InGaZnO4 (amorphous, quench rate = 3 K/ps), O atom (bonded to 1 In and 3 Zn; 3.36 Å from the defect) at an O vacancy holding two H (charge +2; as one H on metal and a hydroxyl; the missing O was bonded to 3 In and 1 Zn; nearest metals In at 2.1 Å, In at 2.1 Å, In at 2.6 Å, Zn at 2.7 Å and Ga at 3.2 Å) by DFT (r2SCAN) (remark: not checked against measurements; a learned potential made the glass; without the cell's charged background, about 0.2 eV higher per unit of positive charge; with the core hole its sign may differ) -> initial-state O 1s core-level shift (CLS) from the mean O binding energy in the defect-free film 0.26 eV, O 1s binding energy shift without final-state effects, relative to the same atom in the absence of the defect 0.31 eV